DFT results

TaNbAu8 (P4/m) by LDA => density of states within about 0.2 eV of the Fermi energy 0.837 states/eV per atom